Calculated properties

Task: estimate the r2SCAN on HSE06 geometries result for Al-site Mg next to Al-site Y in wurtzite AlN (P6_3mc) (charge +1, spin 1, about C1 symmetry, nucleus: N with 2 Al at 1.88 to 1.91 Å, 1 Mg at 2.10 Å and 1 Y at 2.19 Å, with the most spin).
Answer: ¹⁴N nuclear quadrupole coupling constant 4.24 MHz and net spin within the atom's Voronoi cell 0.661 electrons